ordered Hf1.5Zr0.5CN (R3m), (11-20)-oriented surface, 8.1 Å film; HSE06; calculated VBM–CBM gap 0.00 eV
Ti6SnSb2 (P-62m), (10-10)-oriented surface, 12.4 Å film; PET-OMAD-S (machine-learned potential); surface formation energy 1.59 J/m²
Ba2TiSe4, slab cut parallel to the (100) plane, about 7 Å thick (on the ordered crystal's own axes), with S for the outermost Se; HISS; ionization potential 4.70 eV
Sr3Ti2O6 (I4/mmm), (101)-oriented surface, 3.8 Å film; HSE06 (remark: doubtful: it includes the strain energy of another functional's geometry); surface formation energy 0.95 J/m²